{"compound": "rubidium cobalt fluoride (RbCoF3)", "space_group": "P4/mmm", "method": "PBEsol", "density of states within about 0.4 eV of the Fermi level [states/eV per atom]": 0.702, "largest spin moment on one atom [μB]": 2.640, "measured": "RbCoF3 (phase not stated): ordered moment 3 μB (for Co, 4.2 K)"}
{"compound": "As4S3Te3", "system": "2D sheet, isotropic in-plane strain of -3%", "method": "MACE-MPA-0 (machine-learned potential)", "energy relative to the unstrained cell [meV/atom]": 8.623, "mean in-plane stress, positive in tension [N/m]": -1.184}
{"compound": "Cs2CrOBr5", "space_group": "I4mm", "method": "r²SCAN", "volume [Å³/atom]": 33.7}
{"compound": "Pt3CuAl2", "space_group": "P3m1", "method": "PBEsol", "calculated band gap [eV]": 0.00}
{"compound": "Zr3Pt3Ge2Si", "space_group": "P-62m", "method": "r²SCAN", "volume [Å³/atom]": 16.9}
{"compound": "C6H9NO4S", "space_group": "P21/c", "system": "P = 2 GPa", "method": "HSE06+D3", "lattice constant a [Å]": 9.899, "lattice constant b [Å]": 6.767, "lattice constant c [Å]": 11.22, "density [g/cm³]": 1.724, "mean distance to the nearest neighbour [Å]": 1.156, "shortest distance from C to its first shell of neighbours [Å]": 1.076}
{"compound": "carbon ditelluride (CTe2)", "space_group": "Pnma", "method": "BEEF-vdW", "calculated smallest direct gap [eV]": 1.524}
{"compound": "Pt2Ni3Pb4", "space_group": "P3m1", "method": "MACE-MPA-0 (machine-learned potential)", "formation energy [eV/atom]": -0.04}
{"compound": "Ba3ZnO4", "space_group": "R-3c", "method": "PBEsol", "bulk modulus [GPa]": 79}
{"compound": "CaBeAsH", "space_group": "P3m1", "method": "PBEsol", "bulk modulus [GPa]": 68}
{"compound": "Co7MnNi2", "space_group": "P3m1", "method": "r²SCAN", "density [g/cm³]": 8.841, "mean distance to the nearest neighbour [Å]": 2.446, "lattice constant a [Å]": 2.505, "lattice constant c [Å]": 20.22, "mean distance from the Mn site to its 12 nearest neighbours [Å]": 2.546}
{"compound": "Sr2Ge3S8", "space_group": "C2/m", "method": "HSE06", "remark": "doubtful", "electron effective mass [m_e]": 0.64}